Computed values

According to a collision-limit estimate on r²SCAN-D4//PBE0-D3(BJ), the gas-phase reaction Ca(OH)2 → Ca(OH) + OH (remark: not checked against measurements) has an upper limit of log10 k∞ (k∞ in s⁻¹) at 200 °C of -31.8, an upper limit of log10 k∞ (k∞ in s⁻¹) at 300 °C of -23.2 and an upper limit of log10 k∞ (k∞ in s⁻¹) at 400 °C of -17.1.
According to a collision-limit estimate on r²SCAN-D4//PBE0-D3(BJ), the gas-phase reaction BMe2(OSiH3) → BMe(OSiH3) + Me (remark: not checked against measurements) has an upper limit of log10 k∞ (k∞ in s⁻¹) at 200 °C of -25.3, an upper limit of log10 k∞ (k∞ in s⁻¹) at 300 °C of -17.7 and an upper limit of log10 k∞ (k∞ in s⁻¹) at 400 °C of -12.3.
At the a collision-limit estimate on ωB97M(2)//PBE0-D3(BJ) level, the gas-phase reaction Cu(hfac)2(NHMe2) → Cu(hfac)2 + HNMe2 (hfac: hexafluoroacetylacetonato) (remark: not checked against measurements) shows an upper limit of log10 k∞ (k∞ in s⁻¹) at 200 °C of 8.6, an upper limit of log10 k∞ (k∞ in s⁻¹) at 300 °C of 10.3 and an upper limit of log10 k∞ (k∞ in s⁻¹) at 400 °C of 11.4.
According to a collision-limit estimate on PBE0-D3(BJ), the gas-phase reaction [SrEt2]2 → 2 SrEt2 (remark: not checked against measurements) has an upper limit of log10 k∞ (k∞ in s⁻¹) at 200 °C of -6.8, an upper limit of log10 k∞ (k∞ in s⁻¹) at 300 °C of -2.4 and an upper limit of log10 k∞ (k∞ in s⁻¹) at 400 °C of 0.7.
At the a collision-limit estimate on CCSD(T)//PBE0-D3(BJ) level, the gas-phase reaction VO(NH2)3 → VO(NH2)2 + NH2 (remark: not checked against measurements) shows an upper limit of log10 k∞ (k∞ in s⁻¹) at 200 °C of -15.8, an upper limit of log10 k∞ (k∞ in s⁻¹) at 300 °C of -9.9 and an upper limit of log10 k∞ (k∞ in s⁻¹) at 400 °C of -5.8.
According to a collision-limit estimate on CCSD(T)//PBE0-D3(BJ), the gas-phase reaction Al(iBu)Cl2 → AlCl2 + iBu (remark: not checked against measurements) has an upper limit of log10 k∞ (k∞ in s⁻¹) at 200 °C of -17.5, an upper limit of log10 k∞ (k∞ in s⁻¹) at 300 °C of -11.0 and an upper limit of log10 k∞ (k∞ in s⁻¹) at 400 °C of -6.4.
According to a collision-limit estimate on PBE0-D3(BJ), the gas-phase reaction Ga(iPrCp) → Ga + iPrCp (remark: not checked against measurements) has an upper limit of log10 k∞ (k∞ in s⁻¹) at 200 °C of -20.2, an upper limit of log10 k∞ (k∞ in s⁻¹) at 300 °C of -13.7 and an upper limit of log10 k∞ (k∞ in s⁻¹) at 400 °C of -9.1.
According to a collision-limit estimate on PBE0-D3(BJ), the gas-phase reaction BiCl2 → BiCl + Cl (remark: not checked against measurements; spin-orbit coupling is treated only roughly) has an upper limit of log10 k∞ (k∞ in s⁻¹) at 200 °C of -13.9, an upper limit of log10 k∞ (k∞ in s⁻¹) at 300 °C of -8.8 and an upper limit of log10 k∞ (k∞ in s⁻¹) at 400 °C of -5.3.
According to a collision-limit estimate on PBE0-D3(BJ), the gas-phase reaction AlMe2(NEtMe) → AlMe2 + NEtMe (remark: not checked against measurements) has an upper limit of log10 k∞ (k∞ in s⁻¹) at 200 °C of -21.6, an upper limit of log10 k∞ (k∞ in s⁻¹) at 300 °C of -14.4 and an upper limit of log10 k∞ (k∞ in s⁻¹) at 400 °C of -9.4.
According to a collision-limit estimate on PBE0-D3(BJ), the gas-phase reaction InCl2(SMe) → InCl2 + SMe (remark: not checked against measurements) has an upper limit of log10 k∞ (k∞ in s⁻¹) at 200 °C of -10.7, an upper limit of log10 k∞ (k∞ in s⁻¹) at 300 °C of -5.6 and an upper limit of log10 k∞ (k∞ in s⁻¹) at 400 °C of -2.0.
According to a collision-limit estimate on r²SCAN-D4//PBE0-D3(BJ), the gas-phase reaction Ga(nacnac) → Ga + nacnac (nacnac: N,N'-dimethyl-2,4-pentanediiminato) (remark: not checked against measurements) has an upper limit of log10 k∞ (k∞ in s⁻¹) at 200 °C of -24.6, an upper limit of log10 k∞ (k∞ in s⁻¹) at 300 °C of -17.1 and an upper limit of log10 k∞ (k∞ in s⁻¹) at 400 °C of -11.9.
According to a collision-limit estimate on CCSD(T)//PBE0-D3(BJ), the gas-phase reaction BH2Ph → BH2 + Ph (remark: not checked against measurements) has an upper limit of log10 k∞ (k∞ in s⁻¹) at 200 °C of -36.2, an upper limit of log10 k∞ (k∞ in s⁻¹) at 300 °C of -26.6 and an upper limit of log10 k∞ (k∞ in s⁻¹) at 400 °C of -19.9.
At the a collision-limit estimate on r²SCAN-D4//PBE0-D3(BJ) level, the gas-phase reaction [Pb(OiPr)2]2 → 2 Pb(OiPr)2 (remark: not checked against measurements) shows an upper limit of log10 k∞ (k∞ in s⁻¹) at 200 °C of 2.1, an upper limit of log10 k∞ (k∞ in s⁻¹) at 300 °C of 5.5 and an upper limit of log10 k∞ (k∞ in s⁻¹) at 400 °C of 7.8.
At the a collision-limit estimate on PBE0-D3(BJ) level, the gas-phase reaction Li(mmp) → Li + mmp (mmp: 1-methoxy-2-methyl-2-propoxo) (remark: not checked against measurements) shows an upper limit of log10 k∞ (k∞ in s⁻¹) at 200 °C of -26.1, an upper limit of log10 k∞ (k∞ in s⁻¹) at 300 °C of -18.6 and an upper limit of log10 k∞ (k∞ in s⁻¹) at 400 °C of -13.3.
At the a collision-limit estimate on r²SCAN-D4//PBE0-D3(BJ) level, the gas-phase reaction GeH2Me2 → GeHMe2 + H (remark: not checked against measurements) shows an upper limit of log10 k∞ (k∞ in s⁻¹) at 200 °C of -21.0, an upper limit of log10 k∞ (k∞ in s⁻¹) at 300 °C of -14.3 and an upper limit of log10 k∞ (k∞ in s⁻¹) at 400 °C of -9.6.
According to a collision-limit estimate on PBE0-D3(BJ), the gas-phase reaction PtF4 → PtF3 + F (remark: not checked against measurements; spin-orbit coupling is treated only roughly) has an upper limit of log10 k∞ (k∞ in s⁻¹) at 200 °C of -13.9, an upper limit of log10 k∞ (k∞ in s⁻¹) at 300 °C of -8.4 and an upper limit of log10 k∞ (k∞ in s⁻¹) at 400 °C of -4.6.